Calculated properties

ordered Sn0.5Si0.5O2 (space group Cmmm, orthorhombic) by LAK → theoretical energy band gap 3.2 eV
GeSiC (space group P3m1, trigonal) by GGA-PBEsol → E_form 0.4 eV atom⁻¹
Ga4Al3Sb7 (space group Cm, monoclinic), neutral missing aluminum atom (site 3 of 3), 42-atom supercell by GGA-PBE → total magnetization of the cell 0.997 μB, largest local spin magnetic moment μ_spin 0.199 μB
ordered In0.5Ga0.5Sb (space group P3m1, trigonal) by LDA (remark: doubtful) → elastic stiffness constant C44 21.38 GPa, Poisson's ratio from the Hill-averaged bulk and shear moduli 0.283, empirically estimated Vickers hardness 3.798 GPa, polycrystalline P-wave velocity 3.792 km s⁻¹, polycrystalline transverse sound velocity 2.086 km s⁻¹, θ_D^el 221.0 K
CdHg2Te3(11-20) surface (space group P3m1, trigonal), film 9.2 angstroms in thickness by r²SCAN → ionisation energy 5.3 eV
Au (space group Fm-3m), (111) surface, 11.8 Å film by PBEsol+D3(BJ) → workfunction 5.3 eV [expt.: work function = 5.3 eV (single crystal, (111) face)]
rock-salt TiC, tungsten on the titanium site, 1 of 16 replaced by SCAN (remark: doubtful: it includes the strain energy of another functional's geometry) → substitution energy 1.4 eV
MoP (space group P-6m2), Se substituting for P, under -0.8% of biaxial strain in the (0001) plane, 12.5% Se by GGA-PBEsol → DOS within ~0.4 eV of E_F 0.385 states/eV per atom
SiAl7 (space group P4/mmm, tetragonal), mercury on the silicon site, 1 of 8 replaced by PBE+D3(BJ) (remark: doubtful: it includes the strain energy of another functional's geometry) → substitution energy 0.4 eV
CuC2N2S2 (space group P-1, triclinic), neutral missing copper atom, vs. pure elements, 28 atoms/cell by SevenNet-l3i5 (machine-learned potential) (remark: doubtful: it includes the strain energy of another functional's geometry) → ΔE_f 2.3 eV
ordered MgS0.8Se0.2(11-20) surface (space group R3m, rhombohedral), film 8.1 angstroms in thickness by GGA-PBEsol → surface energy 0.6 J/m^2
AlB2P3(11-20) surface (space group P3m1, trigonal), film 8.5 angstroms in thickness by MS2 → theoretical energy band gap 0.8 eV
In4GaP4As (space group Cm), (010) surface, 6.2 Å film by PBE+D3(BJ) → CBM depth below vacuum 4.5 eV
monoclinic In2Ge2O7 by LDA → theoretical energy band gap 1.8 eV [expt.: band gap = 4.43 eV]
ScInGaAlSe6 (space group R3) by GGA-PBE (remark: doubtful: it includes the strain energy of another functional's geometry) → energy of mixing ΔE_mix (reference states: In2GaAlSe6 and Sc2GaAlSe6, both in space group R3) -0.128 meV per atom
SnGeSi2O8 (space group Pm) by PBE+D3(BJ) → electron effective mass 0.33 m₀
TiCu (space group Pnma, orthorhombic) by EAM (force field) (remark: doubtful: it relaxed to a cell whose proportions differ from the given one's by over 8%) → frequency of the lowest Γ-point optical mode (negative values denote imaginary frequencies) 81.00 1/cm
HfZrS2Te2, phosphorus on the sulfur site (next to 2 Hf and 1 Zr) in a sheet, 1 of 12 replaced by GGA-PBE (remark: doubtful: the k-mesh, or the interpolation on it, may be too coarse) → workfunction 5.0 eV
rock-salt InP(001) surface, film 10.9 angstroms in thickness by GGA-PBE → workfunction 4.6 eV [expt.: InP (zincblende, F-43m): work function = 4.65 eV (5e+15 carriers per cm³, 300 K, n-type, photoemission)]
Ga5NP3As (space group Imm2) by LDA (remark: doubtful: it includes the strain energy of another functional's geometry) → E_form -0.3 eV atom⁻¹
BiSbTe3 (space group R3m, rhombohedral), two-dimensional (2D) nanosheet, 1L by PBE0@PBE (remark: doubtful) → ionisation energy 5.6 eV
Ga2PAs (space group F-43m), neutral P-on-Ga antisite (next to 4 P), 32-atom cell, from the pure elements by GGA-PBEsol → ΔE_f 2.6 eV
Ta2Si (space group I4/mcm, tetragonal), nickel on the silicon site, 1 of 8 replaced by GGA-PBEsol → substitution energy 0.4 eV
InBr3 (space group C2/m, monoclinic), two-dimensional (2D) nanosheet, 1L by HSE06@PBE → ionisation energy 8.1 eV